r²SCAN run on monoclinic Ac2CeCs2S6 [C2/m, No. 12] finished: r2SCAN band gap without spin-orbit coupling = 1.44 eV